DFT results

band alignment (HSE06, as a correction to r2SCAN+rVV10) predicts that the tetragonal AlGaTeO₆ (101) surface (space group P4₂nm, tetragonal) (against: GaAs) (remark: about 0.9 eV less on a face of like energy) has a HSE06 conduction band offset relative to GaAs for the most stable surface of -0.65 eV and a lower of the HSE06 electron and hole injection barriers from GaAs of -0.65 eV.

band alignment (HSE06, as a correction to r2SCAN+rVV10) gives the tetragonal Ti₃CaSr₂O₉ (110) surface (space group P4/mmm, tetragonal) (remark: about 1.5 eV more on a face of like energy; the crystal distorts in a learned potential) a HSE06 conduction band offset relative to GaAs for the most stable surface of 0.03 eV.

band alignment (HSE06, as a correction to r2SCAN+U+rVV10) predicts that the orthorhombic CrBiO₃ (100) surface (remark: about 0.8 eV more on a face of like energy) has a HSE06 conduction band offset relative to GaAs for the most stable surface of 1.35 eV.

band alignment (HSE06, as a correction to r2SCAN+rVV10) predicts that the orthorhombic HgLiAsO₄ (100) surface (space group Pnma, orthorhombic) (against: GaAs) has a HSE06 conduction band offset relative to GaAs for the most stable surface of -1.05 eV, a hole barrier height Φ_h from GaAs (HSE06, most stable facet) of 2.09 eV and a lower of the HSE06 electron and hole injection barriers from GaAs of -1.05 eV.